Calculated properties

r2SCAN gives an O vacancy near the interface of amorphous HfO2 on amorphous In3GaZn2O8 (2.8 Å into the amorphous In3GaZn2O8 from interface 2, at a site bonded to 3 In + 1 Zn) (remark: one site in one model; one charge is only metastable; the glass itself may hold the carrier; a lower structure may be missing; the same calculation in HSE06 missed its lab check) a transition level above valence band of amorphous In3GaZn2O8 (+2/+1) of 1.37 eV and a transition level above valence band of amorphous In3GaZn2O8 (+2/0) of 1.35 eV. HSE06 predicts that V_O near the a-Al2O3/a-In3GaZn2O8 interface (depth in a-Al2O3 = 0.4 Å, relative to interface 1) (remark: one site in one model; one charge is only metastable; a lower structure may be missing; this method missed its lab check) has a transition level above valence band of amorphous In3GaZn2O8 (+2/+1) of 5.04 eV and a transition level above valence band of amorphous In3GaZn2O8 (+2/0) of 3.93 eV.